DFT results

gas-phase reaction CoCp2 + HF → CoCpF + CpH / transition-state theory on CCSD(T)//PBE0-D3(BJ) (remark: not checked against measurements; a ground state's spin is unsure; a large T1 diagnostic; the products need a change of spin; the barrier from the reactants' complex may be much higher) / log10 of the pseudo-first-order rate constant in s⁻¹ at 100 Pa of co-reactant and 200 °C: -10.3 / log10 of the pseudo-first-order rate constant in s⁻¹ at 100 Pa of co-reactant and 300 °C: -7.9 / log10 of the pseudo-first-order rate constant in s⁻¹ at 100 Pa of co-reactant and 400 °C: -6.2
the gas-phase reaction SbBr3 + H2O → SbBr2(OH) + HBr / transition-state theory on PBE0-D3(BJ) (remark: not checked against measurements; the saddle lies below the separated products; the barrier from the reactants' complex may be much higher) / log10 of the pseudo-first-order rate constant in s⁻¹ at 100 Pa of co-reactant and 200 °C: -2.3 / log10 of the pseudo-first-order rate constant in s⁻¹ at 100 Pa of co-reactant and 300 °C: -1.4 / log10 of the pseudo-first-order rate constant in s⁻¹ at 100 Pa of co-reactant and 400 °C: -0.7